MoW$_2$ (space group Cmme), (110) surface plane, t$_{film}$ = 3.8 Å by PBE => WF 4.18 eV